DFT results

| Formula | System | Theory | Remark | Energy of adsorption (negative = exothermic) [eV] | Adsorption energy difference from the bare surface (positive if weaker) [eV] |
|---|---|---|---|---|---|
| SiH₃CH₃/CoSi₂(111) (Si termination, CO precoverage 3.6 nm⁻²) | surface cell area 1.12 nm² | optB88-vdW//rev-vdW-DF2 | the same calculation in rev-vdW-DF2 missed its lab check on clean surfaces | -0.46 | -0.11 |